Calculated properties

ZrTiN (space group Cmmm) by PBEsol => near-Fermi-level density of states (DOS, window half-width ≈ 0.4 eV) 0.549 states/eV per atom
TaTi3Ge2Si6 (space group C2) by r2SCAN => near-Fermi-level density of states (DOS, window half-width ≈ 0.4 eV) 0.268 states/eV per atom, excess enthalpy over a mechanical mixture of C2 Ti2GeSi3 and C2 Ta2GeSi3 -14.51 meV/atom